First-principles data

Calculations on SrCd2Si2 (space group I4/mmm) with PBEsol yield a formation enthalpy of -0.25 eV/atom.